Calculated properties

crystal	system	theory	remark	result
N2O on Mo(110) in the presence of preadsorbed EtCp (2.3 ligands/nm²)	cell cross-section 1.75 nm^2	rev-vdW-DF2	an adsorbed state may be short-lived; it may split as it lands	net Bader charge of the adsorbate -1.69 e; Δφ on adsorption 0.29 eV; highest harmonic wavenumber of the adsorbate 998 cm-1
Ir(hfac)(CO)2 adsorbed on Ir(211) precovered with 5.5 O per nm²	1.82 nm² cell, hfac: hexafluoroacetylacetonate	rev-vdW-DF2	the layer rearranges into a higher form than its reference, and a lower one may exist; the search may have missed a lower arrangement of the layer	net Bader charge of the adsorbate -0.29 e; Δφ on adsorption -0.23 eV; highest harmonic wavenumber of the adsorbate 3054 cm-1
Mo(PF3)6 adsorbed on Si-terminated tetragonal MoSi2(112) precovered with 19.4 Mo per nm²	1.65 nm² cell	rev-vdW-DF2	-	net Bader charge of the adsorbate -0.23 e; Δφ on adsorption -0.61 eV; highest harmonic wavenumber of the adsorbate 897 cm-1
F* on O-precovered, Si-terminated tetragonal WSi2(112) (4.8 O/nm²)	cell cross-section 1.24 nm^2	rev-vdW-DF2	the surface itself rearranges	net Bader charge of the adsorbate -0.86 e; Δφ on adsorption 0.10 eV; highest harmonic wavenumber of the adsorbate 646 cm-1
AsH3 adsorbed on OH/H2O-terminated GaN(0001), 3 OH and 1 H2O per 4 top Ga atoms	molecular adsorbate, areal density 0.95 nm⁻²	r²SCAN+rVV10	the slab has an unscreened polarization field; the surface is metastable, as it has a lower form	net Bader charge of the adsorbate 0.02 e; vacuum-level change caused by the adsorbate -0.03 eV